We ran PBEsol on interstitial magnesium (Mgᵢ) diffusion in zinc blende GaP in F-43m (path: the lowest for long-range travel, charge +2) (remark: not checked against measurements) and found that its migration energy barrier is 0.96 eV, its volume of migration, defined as +∂E_m/∂p is 2.9 Å^3, its rate of change of the diffusion barrier with equibiaxial tensile strain in the (001) plane is -17 meV/%, its minimum strain derivative of the migration barrier over orientations, uniaxial stress along [110] (tensile strain positive) is -29 meV/% and its maximum strain derivative of the migration barrier over orientations, uniaxial stress along [110] (tensile strain positive) is 13 meV/%.

We ran RPBE//r2SCAN+rVV10 on the reaction H* + H* → H2(g) (recombinative desorption) at neighbouring atoms of two dimers in one row (Si-H and Si-H) on otherwise clean silicon (001) surface with 2×1 periodicity and a single gallium atom immediately below the reaction site (slab model with a 2.36 nm² lateral cell) (remark: r2SCAN+rVV10 missed its lab check on barriers; a bare dimer is flat rather than buckled in some state) and found that its activation energy E_a is 1.96 eV and its reverse barrier from the adsorbed products is 0.10 eV.

When the gas-phase reaction Ga(NMe2)2(OH) → Ga(NMe2)(OH) + NMe2 is calculated with r2SCAN-D4//PBE0-D3(BJ) (remark: not checked against measurements), the bond dissociation enthalpy (BDE) at 298 K is 270.2 kJ mol⁻¹.

When Zr-doped rutile TiO₂ (1 Zr replacing Ti in 8 formula units) ((101) epilayer on IrO₂ with no strain relaxation, P-1 structure, axes of the rutile prototype) is calculated with PBEsol on r2SCAN+rVV10 geometries (remark: not checked against measurements; for one orientation of the dopants), the site-averaged aa component of the O Born effective charge tensor is -3.17 e, the avg. O Born effective charge (BEC, bb component) is -3.00 e and the mean oxygen Born dynamical charge along c is -3.67 e.